Calculations on the recoil ejection of TiO from the surface of initially adsorbate-free TiN(100) slab with O added at an areal density of 8.4 nm⁻² (16.47 eV recoil along the outward surface normal applied to TiO as a unit, bridging ligands included, 1 Ti-N, 3 Ti-O and 1 O-Ti surface bonds, Ti 0.25 Å beneath the topmost atom, 0.71 nm² supercell, T = 0 K, single MD trajectory) with r2SCAN molecular dynamics yield a TiO restoring force (t = 7.77 fs) of 5.56 eV/Å, a TiO restoring force (t = 16.13 fs) of 5.51 eV/Å, a TiO restoring force (t = 25.46 fs) of 5.17 eV/Å, a TiO restoring force (t = 34.53 fs) of 4.23 eV/Å, a TiO restoring force (t = 47.79 fs) of 3.26 eV/Å and a TiO restoring force (t = 62.43 fs) of 2.57 eV/Å.